First-principles data

At the PBE+U level, LiCoRe2O8 in C2/c shows a volume of 11.6 Å³/atom.